{"compound": "C2H5 bound to the silicon-terminated (10-11) face of hexagonal-phase MoSi2", "method": "rev-vdW-DF2", "shortest bond from adsorbate C to surface Si [Å]": 1.91, "C-H bond length within the adsorbate [Å]": 1.10, "C-C bond length within the adsorbate [Å]": 1.53}
{"compound": "reaction Nb(CH3NCH2)(N(CH3)2)4* → Nb(N(CH3)2)4* + CH3NCH2* on Si-terminated NbSi2(10-12)", "method": "optB88-vdW//rev-vdW-DF2", "remark": "this method puts whole depositions too far uphill", "reaction energy (each species adsorbed separately) [eV]": -1.24}
{"compound": "Ag on Nb's site in amorphous NbN", "system": "mean over sites", "method": "RPBE on r2SCAN geometries", "remark": "not checked against measurements; a learned potential made the glass; only 1 site gave a value; sites were chosen for an easy hop of the host's atom", "barrier to hop into a neighbouring Nb vacancy [eV]": 1.08, "activation energy of the vacancy hop relative to Nb's own (barrier difference less binding) [eV]": -0.11}
{"compound": "thermal Mo3Si ALD on Si-terminated Mo3Si(110) with Mo(N(CH3)2)4 as the molybdenum precursor and SiH2Cl2 as the subsequent co-reactant", "system": "doses: 10 Pa for 2 s then 100 Pa for 10 s, with 5 s purges", "method": "a mean-field microkinetic model on r2SCAN+rVV10//rev-vdW-DF2 (worse than guessing on published processes)", "remark": "this model missed its lab check; growth from the precursor alone may be false; the model has no sink for the precursor's carbon, so any that stays limits growth; some by-products' volatility is assumed; saturation is unsure, as dense layers rebuild the surface; self-limited growth, off the film's composition, with solid C favoured; the precursor alone deposits more if its residues can form a compound; growth that counts as self-limited may still rise with the dose", "net Mo growth per cycle (300 °C) [atoms/nm²]": 2.2, "net Si growth per cycle (300 °C) [atoms/nm²]": 4.5, "net Mo growth per cycle (400 °C) [atoms/nm²]": 1.8, "net Si growth per cycle (400 °C) [atoms/nm²]": 3.5}
{"compound": "α-cristobalite SiO2(101) with 4.9 single silanols per nm²", "system": "etch step (*O)3Si(OH) + H2O(g) → (*O)2Si(OH)2 + *OH (H2O breaking the Si-O back bond, with a neighbouring group of the surface as the proton's relay), 1.63 nm² cell", "method": "HSE06-D3(BJ)//r2SCAN+rVV10 with a ωB97M-V cluster correction", "remark": "r2SCAN+rVV10 missed its lab check on barriers; a higher saddle may lie on the way; a lower path may exist", "activation barrier (from the adsorbed state) [eV]": 2.54, "transition-state energy (relative to the separated reactants) [eV]": 1.84, "reverse barrier [eV]": 1.24}
{"compound": "reaction Mo(acac)* → Mo(CH3C(O)CHC(CH2)O)* + H* on Mo(111)", "system": "acac: acetylacetonate", "method": "optB88-vdW//rev-vdW-DF2", "remark": "this method puts whole depositions too far uphill", "reaction energy (each species adsorbed separately) [eV]": -0.57}
{"compound": "an O vacancy in a stack of amorphous HfO2 between TaN(001) electrodes", "system": "5.7 Å from the electrode's outer plane at interface 1, in the amorphous HfO2, at a site bonded to 4 Hf, 8.0×10¹³ per cm²", "method": "r2SCAN meta-GGA", "remark": "one site in one model; not checked against measurements", "formation energy at the electrode's Fermi level (against O2 molecules) [eV]": 6.21, "scavenging energy to move this site's O into the electrode (negative if favourable) (between the electrode's inner atoms) [eV]": 5.18, "scavenging energy to move this site's O into the electrode (negative if favourable) (in a vacancy of N that the electrode already has) [eV]": 4.29, "energy to move this site's O to the nearer interface (negative if favourable) [eV]": 0.91}
{"compound": "bcc tungsten", "system": "zirconium on a lattice site (Zr_W)", "method": "r2SCAN meta-GGA", "remark": "the same calculation in PBEsol missed its lab check", "relaxation volume [Å³]": 4.2, "slope of the formation energy with tensile biaxial strain in the (110) plane [meV/%]": -100, "slope of the formation energy with tensile strain under uniaxial stress along [100] [meV/%]": -39}
{"compound": "monoclinic HfO2(010) between Mo(110) electrodes", "system": "model's only Mo atom bonded to nine Mo, one Hf and one O in the electrode in a stack", "method": "PBEsol on r2SCAN geometries", "remark": "atoms' shifts narrowly missed their lab check; one small model of the interface", "initial-state Mo 3d binding-energy shift (relative to the mean line inside the electrode) [eV]": 0.05}
{"compound": "reaction RhF6* + Si* → RhF5* + SiF* on Si-terminated MnP-type RhSi(011) (axes b < a < c)", "method": "rev-vdW-DF2", "remark": "this method puts whole depositions too far uphill", "reaction energy (each species adsorbed separately) [eV]": -2.44}
{"compound": "CaF2", "space_group": "Fm-3m", "system": "La on Ca's site, in its lowest form at each charge", "method": "r2SCAN meta-GGA", "remark": "not checked against measurements", "relaxation volume (charge +1, Fermi level at the valence band top) [Å³]": 10.5, "relaxation volume (charge +1, Fermi level at the conduction band bottom) [Å³]": 21.2, "slope of the formation energy with tensile biaxial strain in the (001) plane (charge +1, Fermi level at the valence band top) [meV/%]": -84, "slope of the formation energy with tensile strain under uniaxial stress along [110] (charge +1, Fermi level at the valence band top) [meV/%]": -22}
{"compound": "HfO2", "space_group": "Pca21", "system": "vacancy of O, on the O site with 4 Hf neighbours at a mean 2.18 Å, net spin 0 μB at charge 0 and 1 μB at charge -1", "method": "HSE06 hybrid DFT", "remark": "such energies were too low in their lab check", "vertical photoionization energy (electron release from charge -1) [eV]": 1.62, "vertical emission energy if radiative (hole capture at charge -1) [eV]": 4.46}
{"compound": "monolayer SnS2 on a polar monolayer of CuInP2Se6", "system": "√3×√3 on 1×1 cells, rotated by 30°, the polar layer strained to fit, the polar layer's dipole away from SnS2, which lies on its side without the Cu", "method": "r2SCAN+rVV10", "remark": "not checked against measurements", "interlayer binding energy [meV/Å²]": 16.04, "interlayer spacing between the facing atomic planes [Å]": 3.180, "electrostatic potential step (vacuum above minus below) [V]": -0.477, "electron transfer from the polar layer to SnS2 [×10¹² cm⁻²]": 4.01}
{"compound": "amorphous In-Ga-Zn oxide (In:Ga:Zn = 2:1:1)", "system": "In atom (with a share of the trapped electrons; neighbours O at 2.15 and 2.55 Å; H at 2.34 Å; nearest metal Zn at 2.95 Å; 2.34 Å from the defect) at an O vacancy holding one H (charge -1; as H on metal; the missing O was bonded to 1 In, 1 Ga and 1 Zn; nearest metals In at 2.2 Å, In at 2.6 Å, Ga at 3.3 Å, Zn at 3.6 Å and Ga at 3.8 Å)", "method": "LAK on r2SCAN geometries", "remark": "such values missed their lab check, which had only other elements; a learned potential made the glass; it may ionize in a larger cell; metals trap two of the electrons, and in HSE06 such forms are almost never as stable as charge +1; includes a lasting rearrangement of the glass", "quadrupole coupling C_Q of ¹¹⁵In [MHz]": -377, "field-gradient asymmetry η": 0.07}
{"compound": "MeOH adsorbed on amorphous Si2N2O with 1.7 NH2, 3.4 OH and 3.4 NH per nm²", "system": "coverage 0.85 per nm², intact", "method": "r2SCAN+rVV10", "remark": "one small patch, and a learned potential made the glass; the surface is metastable, as it has a lower form", "shortest hydrogen bond (O-H···O, from the surface's H to the acceptor) [Å]": 1.70, "largest change in O-H bond length on adsorption [Å]": 0.032, "largest change in C-O bond length on adsorption [Å]": 0.011, "largest change in C-H bond length on adsorption [Å]": -0.007}
{"compound": "Si-N bond-breaking step in wet etching of hydrogen-rich nitride or polysilazane by aqueous OH⁻ (cluster model SiH2(NH2)-NHSiH3)", "system": "3 additional explicit water molecules, 1 M etchant, associative mechanism", "method": "DLPNO-CCSD(T)/CBS//B3LYP-D4 plus ωB97M-V/SMD solvation", "remark": "this method missed its lab check; the change with temperature is unreliable; ωB97M-V's Si-N barriers are far below those from measured etch rates", "log10 of the Eyring rate per bond in s⁻¹ (80 °C, 1 mol/L of etchant)": 2.8}
{"compound": "gas-phase dissociative electron attachment e⁻ + SbMe2(NHMe) → SbMe2 + NHMe⁻", "method": "B2GP-PLYP-D3(BJ)//ωB97X-D3(BJ)", "remark": "not checked against measurements", "thermochemical threshold energy at 0 K [eV]": 2.12}
{"compound": "K6ZnBi5", "space_group": "Pmmn", "system": "r2SCAN structure, axes a < c < b", "method": "HSE06 + Boltzmann transport with a constant mean free path", "remark": "the same calculation in r2SCAN missed its lab check; without dispersion, so weakly bound layers or chains may lie too far apart; its Fermi surface is small, so slight doping could change this greatly; the mean Hall coefficient's sign depends on the scattering that is assumed; so anisotropic that a polycrystal's value can lie far from the mean; numerically unsure, as it hardly conducts in one direction", "ordinary weak-field Hall coefficient at 295 K (negative if electron-like) (field along a) [×10⁻¹⁰ m³/C]": -196, "ordinary weak-field Hall coefficient at 295 K (negative if electron-like) (field along b) [×10⁻¹⁰ m³/C]": 46.0, "ordinary weak-field Hall coefficient at 295 K (negative if electron-like) (field along c) [×10⁻¹⁰ m³/C]": 14.9, "ordinary weak-field Hall coefficient at 295 K (negative if electron-like) (averaged over directions) [×10⁻¹⁰ m³/C]": -45.0}
{"compound": "antipolar orthorhombic (Pbca) Hf0.5Zr0.5O2 doped with 3.12 cat.% Mg, charge-compensated by oxygen vacancies on 1.56% of the O sites", "system": "lattice-matched to the polar phase's (111) plane under -1% biaxial strain, own minimum-energy orientation, cation disorder from a single Zr16Hf15MgO63 SQS", "method": "r2SCAN+rVV10", "volume per cation site [Å³]": 33.04, "mean in-plane stress (positive if tensile) [GPa]": -2.5}
{"compound": "clean (0001) surface of ruthenium", "system": "reaction [C7H5O]* + Ru(tmm)(CO)3 → [C7H5O]Ru(tmm)(CO)2* + CO (Ru(tmm)(CO)3 = tricarbonyl(trimethylenemethane)ruthenium) at a full inhibitor layer of benzaldehyde (bound by benzaldehyde → C7H5O* + ½ H2; 2.5 per nm²), less one molecule per cell,, surface cell area 1.57 nm²", "method": "r2SCAN+rVV10", "reacting Ru-O distance at the transition state [Å]": 2.68, "reacting Ru-C distance at the transition state [Å]": 2.71}
{"compound": "wurtzite Al0.75Sc0.25N alloyed with Gd at 4.17% of the cation sites", "system": "zero external stress, random alloy modelled by one Al34Sc12Gd2N48 SQS", "method": "r2SCAN+rVV10", "effective coordination number of Al": 4.0, "mean bond length of Al [Å]": 1.905, "effective coordination number of Sc": 4.0, "mean bond length of Sc [Å]": 2.081, "effective coordination number of Gd": 4.0, "mean bond length of Gd [Å]": 2.228}
{"compound": "the reaction Ti(C2H5)CpCl2* + H* → TiCpCl2* + C2H6* on Al-terminated γ-TiAl(110)", "method": "harmonic transition-state theory on r2SCAN+rVV10//rev-vdW-DF2", "remark": "the same calculation in rev-vdW-DF2 missed its lab check on barriers; the barrier may be far too high, as the path may not begin at the reactant's lowest pose; the slab's lower magnetic state isn't used", "log10 of the forward rate constant in s⁻¹ (200 °C, per site at unit coverages)": -3.1, "log10 of the forward rate constant in s⁻¹ (300 °C, per site at unit coverages)": -0.2, "log10 of the forward rate constant in s⁻¹ (400 °C, per site at unit coverages)": 1.8}
{"compound": "bare TiN(100)", "system": "reaction [C5H4N]* + Ru(PhEt)(Et-chd) → [C5H4N]Ru(PhEt)* + Et-chd (Ru(PhEt)(Et-chd) = (1-ethyl-1,4-cyclohexadiene)(ethylbenzene)ruthenium) at a full inhibitor layer of pyridine (bound by pyridine → C5H4N* + ½ H2; 4.5 per nm²), less one molecule per cell,, 1.78 nm² cell", "method": "rev-vdW-DF2//r2SCAN+rVV10", "remark": "not checked against measurements; from a constrained structure, not a true saddle", "transition-state energy (relative to the separated reactants) [eV]": 4.81}
{"compound": "the gas-phase reaction ZnMe(NEt2) → ZnMe(NHEt) + C2H4", "method": "PBE0-D3(BJ)", "magnitude of the transition state's imaginary frequency [cm-1]": 1034, "C-H distance in the transition state (breaking bond) [Å]": 1.700, "N-C distance in the transition state (breaking bond) [Å]": 1.545, "N-H distance in the transition state (forming bond) [Å]": 1.151}
{"compound": "single Au atom on suspended h-BN monolayer with a tetravacancy centred on one N whose 6 edge atoms are substituted by O", "method": "RPBE on r2SCAN+rVV10 geometries", "remark": "not checked against measurements", "barrier to pass through the sheet from where it lands [eV]": 1.59}
{"compound": "clean (110) surface of InP", "system": "reaction P2(g) → P2* (adsorption of a growth species), cell area 1.47 nm²", "method": "r2SCAN+rVV10", "remark": "not checked against measurements", "adsorption energy (negative if bound) [eV]": -1.13}
{"compound": "β-silicon nitride", "space_group": "P6_3/m, no. 176", "system": "substitutional arsenic impurity at the nitrogen site (As_N), charge -1, spin 1/2, on the N site with 3 Si at a mean 1.74 Å, about C1 symmetry, nucleus: As with 3 Si at 2.15 to 2.25 Å, part of the defect, 2.25 Å from the atom with the most spin", "method": "r2SCAN on HSE06 geometries", "remark": "this charge is never the stable one; the isotropic part lacks core polarization; in a test radical the isotropic part was over 25% off the all-electron value", "isotropic ⁷⁵As hyperfine coupling a [MHz]": 8.19, "axial ⁷⁵As hyperfine coupling b (A∥ = a + 2b) [MHz]": 1.86}
{"compound": "C14 HfAl2", "system": "DFT-r2SCAN optimised crystal structure", "method": "r2SCAN meta-GGA", "mean Fermi velocity [×10⁵ m/s]": 4.14}
{"compound": "wurtzite aluminum nitride", "system": "substitutional manganese impurity at the aluminum site (Mn_Al), defect density 1e20 cm-3, -1 charge state, 5 unpaired spins, electron-phonon scattering not included", "method": "HSE06 (partly with r2SCAN force constants) + T-matrix and Boltzmann transport", "remark": "the same calculation in r2SCAN missed its lab check on dopants that give free carriers; the defect's scattering is probably a little low; leaves out scattering by the defect's spin or reorientation", "lattice thermal conductivity at 300 K (perpendicular to c) [W/(m K)]": 173, "lattice thermal conductivity at 300 K (along c) [W/(m K)]": 167}
{"compound": "fluorinated (-111) surface of monoclinic ZrO2 with 18.0 F atoms per nm²", "system": "reaction ZrBr2* + 2 F* → Zr vacancy + ZrF2Br2(g) at a top Zr atom (originally bonded to already come out onto the surface, 6.4 Å from its site, and has 6 F), on a reconstructed surface, cell area 1.33 nm²", "method": "HSE06-D3(BJ)//r2SCAN+rVV10", "remark": "not checked against measurements; the surface has many rebuilt forms, and lower ones may exist; the surface is metastable, as it has a lower form", "desorption energy of the etch product [eV]": 2.49}
{"compound": "O-decorated interface (28.6 O/nm²) between two B20 CoSi(001) crystals", "system": "bottom-up layer sequence, 0° between close-packed rows", "method": "r2SCAN meta-GGA", "remark": "an idealized interface; a lower structure may exist", "mean Bader charge of the interlayer's O atoms [e]": -1.68, "shortest O-Si distance [Å]": 1.59, "shortest O-Co distance [Å]": 2.02}
{"compound": "the gas-phase dissociation NiF(acac) → Ni(acac) + F", "system": "acac: acetylacetonato", "method": "B2GP-PLYP-D3(BJ)//ωB97X-D3(BJ)", "remark": "not checked against measurements", "bond dissociation energy at 0 K [eV]": 4.18}